Task: estimate the HSE06 on r²SCAN geometries result for an O atom (bonded to 3 Ga at 1.83 to 1.93 Å) (the lower in coupling of 2 such) in amorphous gallium-zinc oxide (5:1 Ga:Zn) (non-defective cell, melt-quench realization 8) (remark: such values missed their lab check; a learned potential made the glass).
Answer: ¹⁷O NMR quadrupolar coupling parameter C_Q 5.62 MHz

Q: What does LAK on r²SCAN geometries give for an O atom (bonded to 2 In and 2 Zn; 3.67 Å from the defect) at interstitial H (charge -1; as H on metal; nearest metals Ga at 1.6 Å, In at 1.9 Å, Zn at 2.7 Å, Zn at 3.0 Å and Ga at 3.2 Å) in amorphous multicomponent oxide with In, Ga and Zn cations in a mole ratio of 2:1:3 (remark: such values missed their lab check; a learned potential made the glass; usually not the lowest form at this charge)?
A: The ¹⁷O NMR quadrupolar coupling parameter C_Q is -1.93 MHz.

Task: estimate the HSE06 on r²SCAN geometries result for an O atom (bonded to 3 Ga; 1.87 Å from the defect) at interstitial H (charge -1; as a hydroxyl; nearest metals Zn at 2.2 Å, Zn at 2.5 Å, Ga at 2.7 Å, Ga at 2.8 Å and Ga at 3.0 Å) in amorphous gallium-zinc oxide (1:1 Ga:Zn) (remark: such values missed their lab check; a learned potential made the glass; metals trap two of the electrons; the sign means little, as η is near 1).
Answer: ¹⁷O NMR quadrupolar coupling parameter C_Q -4.68 MHz

Q: What does r²SCAN give for an O atom (bonded to 4 In at 2.08 to 2.34 Å) in amorphous indium-gallium oxide (2:1 In:Ga) (non-defective cell, melt-quench realization 5) (remark: such values missed their lab check; a learned potential made the glass; the sign means little, as η is near 1)?
A: The ¹⁷O NMR quadrupolar coupling parameter C_Q is 1.69 MHz and the electric field gradient asymmetry parameter is 0.91.

Q: What does HSE06 on r²SCAN geometries give for an O atom (bonded to 2 In and 1 Ga at 1.83 to 2.22 Å) in amorphous indium-gallium oxide (1:2 In:Ga) (non-defective cell, melt-quench realization 3) (remark: such values missed their lab check; a learned potential made the glass)?
A: The ¹⁷O NMR quadrupolar coupling parameter C_Q is 5.61 MHz.

Q: What does LAK on r²SCAN geometries give for an O atom (bonded to 4 In; 3.12 Å from the defect) at an O vacancy (charge +2; the missing O was bonded to 3 In; nearest metals In at 2.3 Å, In at 2.3 Å, In at 2.6 Å, In at 3.0 Å and In at 3.5 Å) in amorphous-phase In$_{2}$O$_{3}$ (remark: such values missed their lab check; a learned potential made the glass; includes a lasting rearrangement of the glass)?
A: The ¹⁷O NMR quadrupolar coupling parameter C_Q is 3.25 MHz.

Task: estimate the HSE06 on r²SCAN geometries result for an O atom (bonded to 3 Ga; 2.66 Å from the defect) at an O vacancy holding two H (charge +2; as one H on metal and a hydroxyl; the missing O was bonded to 3 Ga; nearest metals Ga at 1.8 Å, Ga at 1.9 Å, Ga at 2.3 Å, Ga at 3.0 Å and Ga at 3.7 Å) in amorphous-phase Ga$_{2}$O$_{3}$ (remark: such values missed their lab check; a learned potential made the glass).
Answer: ¹⁷O NMR quadrupolar coupling parameter C_Q 5.98 MHz

Task: estimate the r²SCAN result for an O atom (bonded to 2 Ga and 1 Zn; 3.46 Å from the defect) at interstitial H (charge +1; as a hydroxyl; nearest metals Ga at 2.3 Å, Ga at 2.6 Å, In at 2.7 Å, Zn at 3.0 Å and Ga at 3.2 Å) in amorphous In-Ga-Zn oxide (In:Ga:Zn = 1:4:1) (remark: such values missed their lab check; a learned potential made the glass).
Answer: ¹⁷O NMR quadrupolar coupling parameter C_Q -4.64 MHz and electric field gradient asymmetry parameter 0.46

Task: estimate the r²SCAN result for an O atom (bonded to 4 In at 2.18 to 2.23 Å) in amorphous multicomponent oxide with In, Ga and Zn cations in a mole ratio of 3:2:1 (non-defective cell, melt-quench realization 8) (remark: such values missed their lab check; a learned potential made the glass).
Answer: ¹⁷O NMR quadrupolar coupling parameter C_Q -1.92 MHz and electric field gradient asymmetry parameter 0.62

Task: estimate the LAK on r²SCAN geometries result for an O atom (bonded to 1 Ga and 3 Zn; 2.86 Å from the defect) at an O vacancy holding two H (charge 0; as two H on metals; the missing O was bonded to 1 Ga and 3 Zn; nearest metals Ga at 1.8 Å, Zn at 2.1 Å, Zn at 2.2 Å, Zn at 3.1 Å and Zn at 3.2 Å) in amorphous gallium-zinc oxide (1:2 Ga:Zn) (remark: such values missed their lab check; a learned potential made the glass; includes a lasting rearrangement of the glass).
Answer: ¹⁷O NMR quadrupolar coupling parameter C_Q -2.74 MHz

Task: estimate the r²SCAN result for an O atom (bonded to 3 In and 1 Zn at 2.04 to 2.21 Å) in amorphous indium-zinc oxide (2:1 In:Zn) (non-defective cell, melt-quench realization 5) (remark: such values missed their lab check; a learned potential made the glass).
Answer: ¹⁷O NMR quadrupolar coupling parameter C_Q 1.26 MHz and electric field gradient asymmetry parameter 0.51

Q: What does r²SCAN give for an O atom (bonded to 1 In and 2 Ga; 2.35 Å from the defect) at interstitial H (charge -1; as H on metal; nearest metals Ga at 1.6 Å, Ga at 2.3 Å, Ga at 2.5 Å, Ga at 2.7 Å and Ga at 3.0 Å) in amorphous multicomponent oxide with In, Ga and Zn cations in a mole ratio of 2:3:1 (remark: such values missed their lab check; a learned potential made the glass; usually not the lowest form at this charge)?
A: The ¹⁷O NMR quadrupolar coupling parameter C_Q is 6.33 MHz and the electric field gradient asymmetry parameter is 0.21.

Q: What does HSE06 on r²SCAN geometries give for an O atom (bonded to 1 Ga and 2 Zn; 3.37 Å from the defect) at an O vacancy (charge +2; the missing O was bonded to 1 Ga and 2 Zn; nearest metals Zn at 2.2 Å, Zn at 2.3 Å, Ga at 2.7 Å, Ga at 3.1 Å and Zn at 3.3 Å) in amorphous Ga-Zn oxide (Ga:Zn = 1:5) (remark: such values missed their lab check; a learned potential made the glass; includes a lasting rearrangement of the glass)?
A: The ¹⁷O NMR quadrupolar coupling parameter C_Q is 5.24 MHz.

Q: What does r²SCAN give for an O atom (bonded to 1 In and 2 Ga; 2.31 Å from the defect) at an O vacancy (charge 0; the missing O was bonded to 2 In and 2 Ga; nearest metals Ga at 1.3 Å, In at 1.9 Å, In at 2.2 Å, Ga at 2.6 Å and Ga at 3.6 Å) in amorphous indium-gallium oxide (1:1 In:Ga) (remark: such values missed their lab check; a learned potential made the glass)?
A: The ¹⁷O NMR quadrupolar coupling parameter C_Q is 5.46 MHz and the electric field gradient asymmetry parameter is 0.16.

Q: What does r²SCAN give for an O atom (bonded to 3 Ga; 2.38 Å from the defect) at an O vacancy with one H 4.1 Å away (charge +1; as H on metal; the missing O was bonded to 3 Ga; the metals nearest to the vacant site are Ga at 2.2 Å, Ga at 2.6 Å, Ga at 2.9 Å, Ga at 3.1 Å and Ga at 3.1 Å) in amorphous indium-gallium oxide (1:5 In:Ga) (remark: such values missed their lab check; a learned potential made the glass)?
A: The ¹⁷O NMR quadrupolar coupling parameter C_Q is 5.49 MHz and the electric field gradient asymmetry parameter is 0.37.

Task: estimate the LAK on r²SCAN geometries result for an O atom (bonded to 2 Ga and 1 Zn; 2.58 Å from the defect) at an O vacancy with one H 2.6 Å away (charge -1; as H on metal; the missing O was bonded to 3 Ga; the metals nearest to the vacant site are Ga at 1.4 Å, Ga at 1.6 Å, Ga at 2.2 Å, Ga at 3.4 Å and Zn at 3.4 Å) in amorphous gallium-zinc oxide (2:1 Ga:Zn) (remark: such values missed their lab check; a learned potential made the glass; metals trap two of the electrons).
Answer: ¹⁷O NMR quadrupolar coupling parameter C_Q 5.40 MHz

Q: What does r²SCAN give for an O atom (bonded to 3 In at 2.07 to 2.25 Å) in amorphous multicomponent oxide with In, Ga and Zn cations in a mole ratio of 4:1:1 (non-defective cell, melt-quench realization 6) (remark: such values missed their lab check; a learned potential made the glass; the sign means little, as η is near 1)?
A: The ¹⁷O NMR quadrupolar coupling parameter C_Q is 3.03 MHz and the electric field gradient asymmetry parameter is 0.91.

Q: What does HSE06 on r²SCAN geometries give for an O atom (bonded to 1 In and 3 Zn; 3.91 Å from the defect) at an O vacancy (charge +2; the missing O was bonded to 1 Ga and 3 Zn; nearest metals Ga at 1.8 Å, Zn at 2.0 Å, Zn at 2.3 Å, Zn at 2.5 Å and Ga at 2.9 Å) in amorphous In-Ga-Zn oxide (In:Ga:Zn = 1:1:4) (remark: such values missed their lab check; a learned potential made the glass)?
A: The ¹⁷O NMR quadrupolar coupling parameter C_Q is 2.43 MHz.

Task: estimate the HSE06 on r²SCAN geometries result for an O atom (bonded to 3 In and 1 Zn; 2.30 Å from the defect) at an O vacancy (charge +2; the missing O was bonded to 3 In and 1 Zn; nearest metals Zn at 2.1 Å, In at 2.4 Å, In at 2.5 Å, In at 2.6 Å and In at 3.1 Å) in amorphous indium-zinc oxide (5:1 In:Zn) (remark: such values missed their lab check; a learned potential made the glass).
Answer: ¹⁷O NMR quadrupolar coupling parameter C_Q 2.59 MHz

Q: What does HSE06 on r²SCAN geometries give for an O atom (bonded to 1 In and 3 Zn; 3.83 Å from the defect) at interstitial H (charge -1; as a hydroxyl; nearest metals Zn at 2.5 Å, Zn at 2.6 Å, Ga at 2.7 Å, In at 2.9 Å and Zn at 3.0 Å) in amorphous multicomponent oxide with In, Ga and Zn cations in a mole ratio of 1:1:2 (remark: such values missed their lab check; a learned potential made the glass; metals trap two of the electrons, and in HSE06 such forms are almost never as stable as charge +1; includes a lasting rearrangement of the glass)?
A: The ¹⁷O NMR quadrupolar coupling parameter C_Q is 2.52 MHz.

Task: estimate the HSE06 on r²SCAN geometries result for an O atom (bonded to 1 In and 2 Ga; 3.21 Å from the defect) at interstitial H (charge -1; as a hydroxyl; nearest metals Ga at 2.6 Å, In at 2.7 Å, In at 2.7 Å, Zn at 2.8 Å and Zn at 2.8 Å) in amorphous multicomponent oxide with In, Ga and Zn cations in a mole ratio of 3:1:2 (remark: such values missed their lab check; a learned potential made the glass; metals trap two of the electrons, and in HSE06 such forms are almost never as stable as charge +1; includes a lasting rearrangement of the glass).
Answer: ¹⁷O NMR quadrupolar coupling parameter C_Q 5.74 MHz

Task: estimate the LAK on r²SCAN geometries result for an O atom (bonded to 2 Ga and 1 Zn; 2.66 Å from the defect) at interstitial H (charge -1; as a hydroxyl; nearest metals Ga at 2.5 Å, Zn at 2.7 Å, Ga at 2.8 Å, Zn at 2.9 Å and In at 2.9 Å) in amorphous In-Ga-Zn oxide (In:Ga:Zn = 1:3:6) (remark: such values missed their lab check; a learned potential made the glass; metals trap two of the electrons, and in HSE06 such forms are almost never as stable as charge +1; includes a lasting rearrangement of the glass).
Answer: ¹⁷O NMR quadrupolar coupling parameter C_Q 6.12 MHz

Task: estimate the HSE06 on r²SCAN geometries result for an O atom (bonded to 1 In and 2 Ga at 1.88 to 2.15 Å) in amorphous In-Ga-Zn oxide (In:Ga:Zn = 1:2:1) (defect-free, quenched sample 7) (remark: such values missed their lab check; a learned potential made the glass; the sign means little, as η is near 1).
Answer: ¹⁷O NMR quadrupolar coupling parameter C_Q 3.79 MHz

Task: estimate the LAK on r²SCAN geometries result for an O atom (of a hydroxyl; neighbours Zn at 1.92 Å (which has 4 O), In at 2.14 Å (4 O); H at 0.984 Å; 0.98 Å from the defect) at interstitial H (charge -1; as a hydroxyl; nearest metals Zn at 2.4 Å, Zn at 2.4 Å, In at 2.6 Å, In at 2.7 Å and Zn at 2.7 Å) in amorphous indium-zinc oxide (1:2 In:Zn) (remark: such values missed their lab check; a learned potential made the glass; it may ionize in a larger cell; metals trap two of the electrons, and in HSE06 such forms are almost never as stable as charge +1; includes a lasting rearrangement of the glass; the sign means little, as η is near 1).
Answer: ¹⁷O NMR quadrupolar coupling parameter C_Q -5.56 MHz and electric field gradient asymmetry parameter 0.76

Q: What does HSE06 on r²SCAN geometries give for an O atom (bonded to 3 In at 2.09 to 2.14 Å) in amorphous indium-gallium oxide (3:1 In:Ga) (non-defective cell, melt-quench realization 6) (remark: such values missed their lab check; a learned potential made the glass)?
A: The ¹⁷O NMR quadrupolar coupling parameter C_Q is 5.55 MHz.